Calculated properties

* monoclinic HfO2 (P21/c), La on Hf's site next to La on Hf's site, charge -1, spin 1/2, about C1 symmetry, nucleus: Hf with 7 O at 2.06 to 2.20 Å, 2.16 Å from the atom with the most spin: r2SCAN on HSE06 geometries (remark: this charge is never the stable one; the isotropic part lacks core polarization) isotropic ¹⁷⁷Hf hyperfine coupling a -19.0 MHz, axial ¹⁷⁷Hf hyperfine coupling b (A∥ = a + 2b) -0.70 MHz